We ran spin-polarized r2SCAN+rVV10 on geometries relaxed without spin on a (001)-oriented ferroelectric PbZr0.5Ti0.5O3 film (P4mm) sandwiched between short-circuited nickel-terminated NiAl(001) electrodes (16 cation planes thick, ending in (Zr,Ti)O2 below and PbO above, ordered alloy, CsCl-type NiAl strained to fit the film, abrupt single-domain model) (remark: not checked against measurements) and found that its excess energy of the P↑ state over the P↓ state is -0.70 J m⁻².
When a shorted metal-ferroelectric-metal structure of Pca2_1 Hf0.5Zr0.5O2(001) with W(110) as top and bottom electrodes (8 cation planes thick, ordered alloy, bcc W strained to the oxide's in-plane lattice, abrupt single-domain model, P relative to fluorite (cubic), top W electrode with its interface plane replaced by Ti) is calculated with spin-polarized r2SCAN+rVV10 on geometries relaxed without spin (remark: not checked against measurements), the excess energy of the P↑ state over the P↓ state is 0.90 J m⁻².
We ran RPBE on r2SCAN+rVV10 geometries on the short-circuited TaN(111)/Pca2_1-Hf0.5Zr0.5O2(001)/TaN(111) heterostructure with each electrode terminated by its Ta plane (8 cation planes thick, ordered alloy, rock-salt TaN strained to fit the film, abrupt single-domain model, polarization counted from cubic fluorite, with 1/2 O removed and 1/2 N added for each outermost cation at its top interface) (remark: not checked against measurements; an electrode reconstructed) and found that its excess energy of the P↑ state over the P↓ state is 0.78 J m⁻².
We ran LDA on r2SCAN+rVV10 geometries on a shorted capacitor of polar (Pca21) ZrO2 (001) between Ti-ended TiN(111) electrodes (8 cation planes thick, rock-salt TiN strained to fit the film, abrupt single-domain model, polarization counted from cubic fluorite, with 1/2 O added for each outermost cation at its top interface) (remark: not checked against measurements) and found that its excess energy of the P↑ state over the P↓ state is -0.07 J m⁻².
When a shorted capacitor of wurtzite Al0.67Sc0.33N (0001) between Mo(110) electrodes (8 cation planes thick, ordered alloy with zigzag chains of the rarer cation, bcc Mo strained to fit the film, abrupt single-domain model, with Sc in place of all the outermost cations at its top interface) is calculated with RPBE on r2SCAN+rVV10 geometries (remark: not checked against measurements), the excess energy of the P↑ state over the P↓ state is 0.03 J m⁻².